First-principles data

1. HfSnGe2O8 (I-4), neutral O vacancy (2-fold site), 24-atom cell: PBE maximum displacement of a host atom from its unrelaxed position 0.326 Å
2. Mg2SiO4 (Fd-3m), neutral O vacancy, 28-atom cell: PBEsol maximum displacement of a host atom from its unrelaxed position 0.092 Å
3. trigonal Ga3PAs2 (P3m1, trigonal), neutral O interstitial defect (O_i), 24-atom supercell under -0.75% (0001) biaxial strain ({111} of the parent cubic lattice): PBE maximum displacement of a host atom from its unrelaxed position 0.474 Å
4. monoclinic Ga2In6PAs7 (Pm, monoclinic), neutral P self-interstitial (P_i), 32 atoms per supercell: r²SCAN maximum displacement of a host atom from its unrelaxed position 1.271 Å
5. hexagonal HfSSe (P-6m2, hexagonal), neutral S self-interstitial (S_i), 24 atoms per supercell: PBE+D3(BJ) maximum displacement of a host atom from its unrelaxed position 0.889 Å
6. monoclinic ZnMgO2 (Cm, monoclinic), neutral Li interstitial defect (Li_i), 36 atoms per supercell: PBE maximum displacement of a host atom from its unrelaxed position 0.166 Å
7. beta-Si3N4 (P6_3/m, hexagonal), neutral Li interstitial defect (Li_i), 28 atoms per supercell: PBE maximum displacement of a host atom from its unrelaxed position 0.065 Å
8. TiMoAl6 (C2/m), neutral O interstitial, 24-atom cell: r²SCAN maximum displacement of a host atom from its unrelaxed position 0.198 Å
9. monoclinic V3Bi3N8 (Pm, monoclinic), neutral vanadium self-interstitial, 28 atoms per supercell: PBE maximum displacement of a host atom from its unrelaxed position 1.964 Å
10. rock-salt TiN (Fm-3m), neutral C interstitial, 32-atom cell: PBEsol maximum displacement of a host atom from its unrelaxed position 1.285 Å
11. trigonal Sn3Ge3Si2 (P3m1, trigonal), neutral Si self-interstitial (Si_i), 32 atoms per supercell: PBE maximum displacement of a host atom from its unrelaxed position 2.496 Å
12. rhombohedral Zn2CdMg2O5 (R3m, rhombohedral), neutral Zn self-interstitial (Zn_i), 30 atoms per supercell: PBE maximum displacement of a host atom from its unrelaxed position 0.406 Å
13. ZrNb3C4 (R-3m), neutral B interstitial, 32-atom cell: PBE maximum displacement of a host atom from its unrelaxed position 0.462 Å
14. triclinic Al5PAs3Sb (P1, triclinic), neutral Al self-interstitial (Al_i), 30 atoms per supercell: r²SCAN maximum displacement of a host atom from its unrelaxed position 0.206 Å
15. rhombohedral GaP (R-3m, rhombohedral), neutral F interstitial defect (F_i), 28 atoms per supercell: PBEsol maximum displacement of a host atom from its unrelaxed position 0.665 Å
16. trigonal SnPb2Se3 (P-3m1, trigonal), neutral Pb self-interstitial (Pb_i), 24 atoms per supercell: PBE maximum displacement of a host atom from its unrelaxed position 2.876 Å